Within CCSD(T)//ωB97X-D3(BJ), the gas-phase dissociative electron attachment e⁻ + InEt → In⁻ + C2H5 (remark: not checked against measurements; an atom's spin-orbit lowering may be too small) is found to have a reaction threshold energy from thermochemistry at 0 K of 1.65 eV.
Within CCSD(T)//ωB97X-D3(BJ), the gas-phase reaction e + SnH2(CO) → SnH2⁺ + CO + 2e (dissociative ionization, cation as a weakly bound fragment complex) (remark: not checked against measurements) is found to have a reaction threshold energy from thermochemistry at 0 K of 8.13 eV.
Within B2GP-PLYP-D3(BJ)//ωB97X-D3(BJ), the ionizing electron–GeH2(PH3) collision producing GeH2 + PH3⁺ + 2e in the gas phase (remark: not checked against measurements) is found to have a reaction threshold energy from thermochemistry at 0 K of 10.57 eV.
Within CCSD(T)//ωB97X-D3(BJ), the reaction HfF3(NH3)(g) + e⁻ → HfF3⁻(g) + NH3(g) (remark: not checked against measurements) is found to have a reaction threshold energy from thermochemistry at 0 K of -0.44 eV.